Calculated properties

interstitial O near the interface of HfO2 on GaN(0001), 0.3 Å into the GaN from interface 1, the Ga face, (0001), of GaN against HfO2, bonded to 1 Ga + 1 N at charge 0, bonded to 1 Ga + 2 Hf at charge -2 | HISS (remark: one site in one model; shallow levels aren't counted; the defect moves or rebonds away from this site; its depth differs with its charge) | stable charge with the Fermi level at the VBM of GaN: 0.00 e | stable charge with the Fermi level at the CBM of GaN: -2 e
oxygen transfer to the surface (CO2* → CO* + O*) on tetragonal MoSi2(112) with Si termination and an initial O adatom density of 12.1 nm⁻², A = 1.24 nm² | optB88-vdW//rev-vdW-DF2 (remark: not checked against measurements; the surface itself rearranges; the layer rearranges into a higher form than its reference, and a lower one may exist; the layer has a lower arrangement that the search missed; may include a further rebuilding of the surface) | reaction energy (each species adsorbed separately): -0.46 eV
amorphous 5:1:6 indium-gallium-zinc oxide, O atom (of a hydroxyl; neighbours Ga at 1.96 Å (which has 5 O), In at 2.18 Å (6 O), Zn at 2.33 Å (5 O); H at 0.974 Å; 0.97 Å from the defect) at interstitial H (charge -1; as a hydroxyl; nearest metals Zn at 2.4 Å, Zn at 2.4 Å, Zn at 2.4 Å, Ga at 2.6 Å and In at 2.7 Å) | r2SCAN ΔSCF (remark: a learned potential made the glass; it may ionize in a larger cell; metals trap two of the electrons, and in HSE06 such forms are almost never as stable as charge +1; includes a lasting rearrangement of the glass; without the cell's charged background, about 0.2 eV higher per unit of positive charge) | core-level O 1s binding-energy shift (relative to its element's mean in the defect-free film): 1.77 eV
alpha-quartz SiO2 [P3221], Bi on Si's site, charge 0, spin 1/2, about C1 symmetry, nucleus: O with 1 Si at 1.61 Å and 1 Bi at 2.02 Å, 3.38 Å from the atom with the most spin | HSE06 | principal ¹⁷O hyperfine value (smallest in size): -31.7 MHz | principal ¹⁷O hyperfine value (middle in size): -31.8 MHz | principal ¹⁷O hyperfine value (largest in size): -87.5 MHz | core-polarization part of the isotropic ¹⁷O hyperfine coupling: 14.4 MHz
Hf-doped wurtzite AlN with Hf on 6.25% of cation sites and charge-compensating vacancies on 2.08% of cation sites, (0001) film with εxx = εyy = +2% in the film plane, one Al44Hf3N48 SQS supercell, all dipoles reversed together via the layered hexagonal structure | r2SCAN+rVV10 | mean travel of the anions relative to the cations: 1.071 Å | effective charge of an anion over its travel: -3.01 e
Cl/Si(100)-(2×1) with Cl-Si-Si-Cl dimers, etch step Cl2(g) → Cl (held as an anion, near the surface but with no covalent bond to it) + Cl (on the site's own Si and its neighbour Si), with the surface's Si-Si (the named bond) parted (the first reaction of Cl2 near the Si-Si dimer bond of (*Si)2(*SiCl)SiCl; biaxially strained by -2%), in-plane cell area of 1.14 nm² | r2SCAN+rVV10 | change in the cell's outward dipole (at the transition state, from the surface before the step): -0.10 e Å | Hirshfeld charge of the reacting Si atom (at the transition state): 0.11 e | change in the cell's outward dipole (with the products adsorbed, from the surface before the step): -0.76 e Å
wurtzite GaN [P63mc], Sc on Ga's site next to interstitial N, charge 0, spin 1/2, about C1 symmetry, nucleus: Ga with 4 N at 1.93 to 1.96 Å, 4.48 Å from the atom with the most spin | r2SCAN on HSE06 geometries | quadrupole coupling eQVzz/h of ⁶⁹Ga: 5.28 MHz | net spin on the atom (in its Voronoi cell): 0.003 electrons
ZrN [Fm-3m], Mn substituting for Zr at the cation-centred (111) coherent twin boundary | RPBE on r2SCAN geometries (remark: not checked against measurements; the reference site may not be converged) | segregation energy (on the site nearest the fault plane, negative if bound): 0.340 eV | segregation energy (on the lowest site near the fault, negative if bound): -0.008 eV
SrTiO3 glass, reaction Ti-O + NH3 → Ti-NH2 + H-O of one molecule with one Ti-O bond, for cleavage of one typical 1.83 Å bond between the Ti under attack (bound to 5 O) and the departing O (bound to 2 Ti and 2 Sr, at 90°, 94° and 129° to that bond) | PBE0-D3(BJ) on r2SCAN+rVV10 geometries (remark: barely checked against measurements; a learned potential made the glass; other bonds change too; probably about 0.2 eV too low, to judge by coupled cluster on molecules; the search is unsure in glasses with a metal; the attacked bond doesn't fully break) | transition-state energy (relative to the free gas and the empty glass): 1.67 eV
isolated slab with 6 metal-atom layers built from bulk ferroelectric Pca21 HfO2 in the (100) orientation, c as the polar axis, adsorbate-free 1×2 supercell of area 51 Å² containing 2 Sm_Hf and 1 V_O, dopants in the second cation layer from the surface | one-shot HSE06 on r2SCAN+rVV10 orbitals and geometries (remark: not checked against measurements) | solution energy (taking up bixbyite Sm2O3 and giving off monoclinic HfO2): 0.612 eV per Sm
a free-standing (100) film of 3 cation layers cut from α-PbO2-type (Pbcn) SnO2, indexed on a 4.7 × 5.7 × 5.2 Å cell, bare | r2SCAN+rVV10 (remark: not checked against measurements) | surface stress along the cell's 5.23 Å edge (positive if tensile): -2.67 N/m | surface stress perpendicular to the cell's 5.23 Å edge (positive if tensile): -1.20 N/m | magnitude of the shear surface stress along the cell's 5.23 Å edge: 0.00 N/m
cubic Y2O3, interstitial K (K_i) diffusion, path: the lowest for long-range travel, charge +1 | r2SCAN (remark: not checked against measurements) | lowest principal value of the saddle's elastic dipole less the ground state's orientation average (positive if it expands the crystal): -3.6 eV | middle principal value of the saddle's elastic dipole less the ground state's orientation average (positive if it expands the crystal): 5.8 eV | highest principal value of the saddle's elastic dipole less the ground state's orientation average (positive if it expands the crystal): 12.2 eV